Calculations on the C_N-Li_Al associate in AlN (-2 charge state, S = 1/2, near-C3v symmetry) with PBEsol on HSE06 geometries yield a net spin magnetization summed over all Al sites of 0.08 electrons, a net spin magnetization summed over all C sites of 0.64 electrons, a net spin magnetization summed over all Li sites of 0.07 electrons and a net spin magnetization summed over all N sites of 0.20 electrons.
Calculations on a Cd_Al center in α-Al₂O₃ in R3̄c (Q = +1, S = 1, ~C3) with r2SCAN on HSE06 geometries yield a net spin magnetization summed over all Al sites of -0.03 electrons, a net spin magnetization summed over all Cd sites of 0.24 electrons and a net spin magnetization summed over all O sites of 1.78 electrons.